Simulation summary

GaPSe<sub>2</sub>S<sub>2</sub> [C2, monoclinic] / r2SCAN+rVV10 / band gap pressure coefficient -137 meV/GPa / computed band gap volume deformation potential 3.60 eV / computed dE_g^dir/d ln V 0.99 eV / bulk modulus of elasticity 26.2 GPa
Pb5Zr3Ti2O15 [Cmm2] / DFT (r2SCAN) / band gap pressure coefficient -6.3 meV/GPa / computed band gap volume deformation potential 0.66 eV / computed dE_g^dir/d ln V 2.36 eV / bulk modulus of elasticity 106 GPa
CsMgInAs<sub>2</sub> [C2/m, monoclinic] / r2SCAN+rVV10 / band gap pressure coefficient 76.2 meV/GPa / computed band gap volume deformation potential -2.15 eV / computed dE_g^dir/d ln V -2.09 eV / bulk modulus of elasticity 28.2 GPa
C10H10N4 [P-1] / r2SCAN+rVV10 / band gap pressure coefficient -98.1 meV/GPa / computed band gap volume deformation potential 1.24 eV / computed dE_g^dir/d ln V 1.12 eV / bulk modulus of elasticity 12.6 GPa
Al(IO3)3 [P63] / DFT (r2SCAN) / band gap pressure coefficient -37.1 meV/GPa / computed band gap volume deformation potential 1.37 eV / computed dE_g^dir/d ln V 1.35 eV / bulk modulus of elasticity 36.9 GPa
Cs<sub>4</sub>CaMg<sub>3</sub>F<sub>12</sub> [R-3m, rhombohedral] / DFT (r2SCAN) / band gap pressure coefficient 152 meV/GPa / computed band gap volume deformation potential -7.67 eV / computed dE_g^dir/d ln V -7.93 eV / bulk modulus of elasticity 50.4 GPa
ZnSeO<sub>4</sub> [Cmcm, orthorhombic] / DFT (r2SCAN) / band gap pressure coefficient 21.2 meV/GPa / computed band gap volume deformation potential -1.40 eV / computed dE_g^dir/d ln V -2.85 eV / bulk modulus of elasticity 66.2 GPa
La<sub>3</sub>AuGeSe<sub>7</sub> [P6<sub>3</sub>, hexagonal] / r2SCAN+rVV10 / band gap pressure coefficient -20.9 meV/GPa / computed band gap volume deformation potential 1.24 eV / computed dE_g^dir/d ln V 1.30 eV / bulk modulus of elasticity 59.5 GPa
BaLa<sub>2</sub>Se<sub>4</sub> [Cmcm, orthorhombic] / r2SCAN+rVV10 / band gap pressure coefficient -50.8 meV/GPa / computed band gap volume deformation potential 2.56 eV / computed dE_g^dir/d ln V 2.56 eV / bulk modulus of elasticity 50.4 GPa
Ag3InAl2Se6 [I-4] / r2SCAN+rVV10 / band gap pressure coefficient 43.0 meV/GPa / computed band gap volume deformation potential -2.53 eV / computed dE_g^dir/d ln V -2.53 eV / bulk modulus of elasticity 58.9 GPa
C<sub>12</sub>H<sub>11</sub>ClO [Cc, monoclinic] / r2SCAN+rVV10 / band gap pressure coefficient -194 meV/GPa / computed band gap volume deformation potential 2.43 eV / computed dE_g^dir/d ln V 2.43 eV / bulk modulus of elasticity 12.5 GPa
Ca<sub>4</sub>PBr<sub>5</sub> [C2/m, monoclinic] / r2SCAN+rVV10 / band gap pressure coefficient -74.1 meV/GPa / computed band gap volume deformation potential 1.92 eV / computed dE_g^dir/d ln V 1.83 eV / bulk modulus of elasticity 25.9 GPa
RbFe<sub>2</sub>S<sub>3</sub> [Cmcm, orthorhombic] / DFT (r2SCAN) / band gap pressure coefficient -28.3 meV/GPa / computed band gap volume deformation potential 0.48 eV / computed dE_g^dir/d ln V 0.23 eV / normalized volume derivative of the magnetic moment, (V/M)(dM/dV) 0.18 / bulk modulus of elasticity 16.8 GPa
Mn2GeSe4 [I-4] / r2SCAN+rVV10 / band gap pressure coefficient -32.5 meV/GPa / computed band gap volume deformation potential 1.25 eV / computed dE_g^dir/d ln V -0.62 eV / normalized volume derivative of the magnetic moment, (V/M)(dM/dV) 0.15 / bulk modulus of elasticity 38.5 GPa
MgMnP<sub>2</sub>O<sub>7</sub> [P2<sub>1</sub>/c, monoclinic] / r2SCAN+U / band gap pressure coefficient -6.2 meV/GPa / computed band gap volume deformation potential 0.72 eV / computed dE_g^dir/d ln V 0.43 eV / normalized volume derivative of the magnetic moment, (V/M)(dM/dV) 0.02 / bulk modulus of elasticity 116 GPa
PtS [P4<sub>2</sub>/m, tetragonal] / DFT (r2SCAN) / band gap pressure coefficient 9.4 meV/GPa / computed band gap volume deformation potential -1.49 eV / computed dE_g^dir/d ln V -1.72 eV / bulk modulus of elasticity 159 GPa